Relaxed structures from a DFT study of a recoiling Ga atom in GaP (F-43m); bonded to 4 P, 144-atom cell at 0 K, 11° from pointing at a bonded neighbour, on a line that passes 0.5 Å from the P atom 2.3 Å ahead

They can include metastable forms, forms that only their symmetry keeps from distorting, and reference structures, such as a clean host or a free molecule. Many lattices were held, and may come from another functional. Learned potentials proposed many of the starting structures, and made any amorphous part.

A supercell after a recoil (72 Ga and 72 P atoms), relaxed in r2SCAN:
144
Lattice="10.9336 -8.2002 -8.2002 10.9336 -8.2002 8.2002 -10.9336 -8.2002 8.2002" pbc="T T T"
P 9.386 -9.644 -6.739
Ga 8.046 -8.26 -5.379
Ga 10.724 -10.996 -5.335
P 14.974 -12.338 -4.053
P 12.21 -9.658 -4.065
P 9.453 -12.399 -3.98
P 6.706 -9.654 -4.033
Ga 16.316 -13.701 -2.651
Ga 8.043 -11.06 -2.658
Ga 13.609 -10.973 -2.673
Ga 5.366 -8.263 -2.682
Ga 10.832 -8.282 -2.696
Ga 10.921 -13.679 -2.65
P 6.643 -12.569 -1.502
P 3.998 -9.648 -1.351
P 4.312 -4.193 -1.359
P 14.959 -15.093 -1.303
P 12.274 -12.332 -1.292
P 9.468 -9.676 -1.337
P 6.795 -6.928 -1.34
Ga 5.357 -11.115 -0.08
Ga 5.548 -16.333 -0.024
Ga 2.618 -13.738 0.03
Ga 8.143 -13.683 -0.035
Ga 10.858 -10.986 0.05
Ga 2.676 -8.267 0.032
Ga 8.127 -8.307 0.036
Ga 1.717 -2.736 -0.001
Ga 21.532 -16.347 0.098
Ga 13.611 -13.715 0.073
Ga 5.52 -5.587 0.1
P 6.685 -9.684 1.318
P 9.478 -17.789 1.392
P 1.234 -15.12 1.386
P 12.232 -15.081 1.429
P 17.645 -15.083 1.431
P 6.833 -15.009 1.412
P 4.003 -12.392 1.389
P -1.454 -12.333 1.408
P 9.481 -12.349 1.394
P 1.339 -9.648 1.391
P 12.19 -9.613 1.426
P 4.041 -6.888 1.397
P 4.312 -17.782 1.452
P 14.937 -12.327 1.451
P -1.478 -6.961 1.459
P 1.087 -4.266 1.524
Ga 2.622 -16.515 2.72
Ga 8.031 -11.018 2.709
Ga -2.791 -10.904 2.743
Ga -0.012 -8.291 2.739
Ga 5.52 -19.24 2.846
Ga 10.809 -19.169 2.775
Ga 8.13 -16.433 2.776
Ga 13.584 -16.449 2.815
Ga -0.097 -13.722 2.784
Ga 5.372 -13.737 2.759
Ga 10.841 -13.722 2.784
Ga 16.305 -13.698 2.795
Ga 2.676 -11.012 2.775
Ga 13.554 -10.967 2.797
Ga 5.381 -8.291 2.761
Ga 10.819 -8.254 2.792
Ga 2.706 -5.525 2.785
Ga -2.768 -5.932 3.191
P -1.458 -15.108 4.139
P 4.001 -15.137 4.101
P -4.1 -12.353 4.068
P 1.295 -12.367 4.141
P 6.712 -12.372 4.144
P -1.386 -9.599 4.119
P 9.339 -9.612 4.063
P 1.308 -6.872 4.132
P 6.723 -6.882 4.14
P 9.467 -20.543 4.164
P 6.795 -17.799 4.187
P 12.185 -17.815 4.156
P 9.478 -15.08 4.166
P 14.936 -15.039 4.197
P 12.171 -12.322 4.181
P 4.023 -9.637 4.154
Ga -2.685 -7.873 5.134
Ga -5.687 -5.913 5.143
Ga 10.602 -11.036 5.408
Ga -5.384 -10.917 5.392
Ga 13.547 -19.208 5.502
Ga 5.367 -16.457 5.524
Ga 10.834 -16.445 5.54
Ga 2.647 -13.754 5.508
Ga 8.049 -13.762 5.52
Ga -2.804 -13.718 5.493
Ga -0.064 -10.975 5.502
Ga 5.366 -11.013 5.539
Ga 8.046 -8.278 5.539
Ga 2.663 -8.245 5.507
Ga 8.128 -19.175 5.566
Ga 13.558 -13.658 5.573
P 11.726 -9.473 6.736
P -4.051 -9.401 6.662
P -1.457 -12.332 6.848
P 9.338 -23.202 6.872
P 12.189 -20.568 6.875
P 6.685 -20.457 6.943
P 3.998 -17.789 6.907
P 9.469 -17.802 6.935
P 1.249 -15.096 6.873
P 6.708 -15.106 6.915
P 12.212 -15.075 6.914
P 4.013 -12.39 6.907
P 9.388 -12.401 6.905
P 6.731 -9.688 6.947
P 1.301 -9.616 6.878
P -6.974 -6.935 6.892
P -1.387 -6.859 6.86
P -7.11 -10.427 7.686
Ga -2.801 -10.862 8.122
Ga 10.857 -19.19 8.247
Ga -0.125 -13.715 8.228
Ga -0.063 -8.24 8.238
Ga 8.03 -21.848 8.276
Ga 8.046 -16.482 8.321
Ga 2.615 -16.439 8.267
Ga 10.726 -13.807 8.254
Ga 5.372 -13.738 8.331
Ga 2.641 -10.995 8.255
Ga 5.367 -8.28 8.273
Ga 5.358 -19.059 8.374
Ga 8.038 -11.117 8.377
P -1.467 -15.104 9.602
P 3.944 -15.072 9.648
P -4.094 -12.312 9.572
P 1.215 -12.335 9.595
P 4.015 -9.648 9.649
P 6.643 -17.638 9.829
P 6.79 -12.573 9.833
Ga -2.796 -13.719 10.979
Ga 2.551 -13.701 10.962
Ga 5.372 -11.071 10.999
Ga 5.249 -16.079 11.375
P 3.943 -12.387 12.334
P 3.962 -17.831 12.395
P 1.255 -15.118 12.377
Ga -0.114 -13.733 13.714
Ga 2.575 -16.552 13.812
